monoclinic HfSi8Ti3Zr4 (space group Pm, monoclinic), ε_biax = -1.5% in the (001) plane by PBE → cell volume per atom 16 Å³ per atom
orthorhombic NiPdSi2 (space group Pmn21, orthorhombic) by PET-MAD-S 1.6 (machine-learned potential) → cell volume per atom 13 Å³ per atom
monoclinic HfNb2O8Zr (space group Pm, monoclinic) by SevenNet-l3i5 (machine-learned potential) (remark: doubtful: it relaxed to a cell whose proportions differ from the given one's by over 8%) → cell volume per atom 12 Å³ per atom
monoclinic ordered Mg0.5Zn0.5O (space group Cm, monoclinic), uniaxial strain ∥ [100]: -2% by PET-OMat-S (machine-learned potential) → cell volume per atom 12 Å³ per atom